Zr3CrTe8 (space group R-3m, No. 166); r2SCAN+rVV10; average atomic basin volume of chromium from Bader analysis 12.5 Å^3; average atomic basin volume of zirconium from Bader analysis 14.8 Å^3; average atomic basin volume of tellurium from Bader analysis 39.0 Å^3
In8Te12S3 (space group C2/c, No. 15); r2SCAN+rVV10; average atomic basin volume of indium from Bader analysis 20.8 Å^3; average atomic basin volume of tellurium from Bader analysis 39.9 Å^3; average atomic basin volume of sulfur from Bader analysis 28.5 Å^3
BaLiSbSe3 (space group Pbam, No. 55); r2SCAN+rVV10; average atomic basin volume of lithium from Bader analysis 3.7 Å^3; average atomic basin volume of barium from Bader analysis 27.6 Å^3; average atomic basin volume of antimony from Bader analysis 31.2 Å^3; average atomic basin volume of selenium from Bader analysis 37.7 Å^3
SnHCl3 (space group P21/c); r2SCAN+rVV10; average atomic basin volume of tin from Bader analysis 26.0 Å^3; average atomic basin volume of hydrogen from Bader analysis 4.0 Å^3; average atomic basin volume of chlorine from Bader analysis 32.3 Å^3
Ga3Ir4Ni (space group I4/mmm, No. 139); r2SCAN; average atomic basin volume of nickel from Bader analysis 9.6 Å^3; average atomic basin volume of iridium from Bader analysis 17.5 Å^3; average atomic basin volume of gallium from Bader analysis 9.5 Å^3
strontium niobium oxynitride (space group Ima2, No. 46); r2SCAN; average atomic basin volume of strontium from Bader analysis 16.0 Å^3; average atomic basin volume of niobium from Bader analysis 9.3 Å^3; average atomic basin volume of oxygen from Bader analysis 13.2 Å^3; average atomic basin volume of nitrogen from Bader analysis 14.2 Å^3
ScFeCoSi2 (space group I-4m2); r2SCAN; average atomic basin volume of scandium from Bader analysis 10.8 Å^3; average atomic basin volume of iron from Bader analysis 13.7 Å^3; average atomic basin volume of cobalt from Bader analysis 13.9 Å^3; average atomic basin volume of silicon from Bader analysis 14.6 Å^3
alpha-SnS (space group Pnma); r2SCAN+rVV10; average atomic basin volume of tin from Bader analysis 22.5 Å^3; average atomic basin volume of sulfur from Bader analysis 26.4 Å^3
3R-tungsten diselenide; r2SCAN+rVV10; average atomic basin volume of tungsten from Bader analysis 14.2 Å^3; average atomic basin volume of selenium from Bader analysis 24.0 Å^3
RhTa6Sb (space group Pm-3, No. 200); r2SCAN; average atomic basin volume of tantalum from Bader analysis 16.5 Å^3; average atomic basin volume of rhodium from Bader analysis 20.7 Å^3; average atomic basin volume of antimony from Bader analysis 22.1 Å^3
AcTeF (space group P-6m2); r2SCAN+rVV10; average atomic basin volume of actinium from Bader analysis 23.6 Å^3; average atomic basin volume of tellurium from Bader analysis 42.0 Å^3; average atomic basin volume of fluorine from Bader analysis 13.3 Å^3
MnSc2S4 (space group Fd-3m); r2SCAN; average atomic basin volume of manganese from Bader analysis 14.4 Å^3; average atomic basin volume of scandium from Bader analysis 10.1 Å^3; average atomic basin volume of sulfur from Bader analysis 28.6 Å^3